Calculated properties

crystal, symmetry, case, theory, result
V3Mo2, #166, -, GGA-PBEsol, DOS within ~0.2 eV of E_F 0.858 states/eV per atom; G_H 76.08 GPa; modulus of elasticity (Hill average) 205.6 GPa; elastic constant C11 330.4 GPa; elastic constant C12 175.9 GPa; elastic constant C13 193.4 GPa
ε-TaN, #189, "+1.6% biaxial strain in the (0001) plane, other dimensions held", r²SCAN, DOS within ~0.2 eV of E_F 0.090 states/eV per atom; energy relative to the unstrained structure 13.80 meV per atom; mean in-plane stress (negative in compression) 11.77 GPa
Ti3ReNi2, #123, -, HISS, DOS within ~0.2 eV of E_F 0.593 states/eV per atom
Mo3Rh2Cu3, #38, -, HSE, DOS within ~0.2 eV of E_F 0.754 states/eV per atom
NiAs-type IrSn, -, "+1.5% biaxial strain in the (11-20) plane, other dimensions held", GGA-PBEsol, DOS within ~0.2 eV of E_F 0.398 states/eV per atom; mean Fermi speed 7.669 10⁵ m/s; energy relative to the unstrained structure 10.40 meV per atom; mean in-plane stress (negative in compression) 5.526 GPa
ThCr2Si2-type SrCo2Si2, -, -1% biaxial strain in the (001) plane, GGA-PBEsol, DOS within ~0.2 eV of E_F 0.395 states/eV per atom; energy relative to the unstrained structure 2.106 meV per atom; mean in-plane stress (negative in compression) -2.184 GPa
SrHfNiAs2, #119, on the lattice of SrTiNiAs2, r²SCAN, DOS within ~0.2 eV of E_F 0.079 states/eV per atom
AuSe2, #194, -, HSE, DOS within ~0.2 eV of E_F 0.367 states/eV per atom
LiNiAl2, #225, -, HSE, DOS within ~0.2 eV of E_F 0.199 states/eV per atom; mean Fermi speed 11.68 10⁵ m/s
Nb3Fe, Fm-3m, on the lattice of Nb3Ru, HISS, DOS within ~0.2 eV of E_F 0.589 states/eV per atom; spin polarization near E_F -38.40 %; largest local spin magnetic moment μ_spin 3.116 μ_B
BaZnGa, #194, -, HSE, DOS within ~0.2 eV of E_F 0.793 states/eV per atom
ScAu5Si, #123, -, LDA, DOS within ~0.2 eV of E_F 0.468 states/eV per atom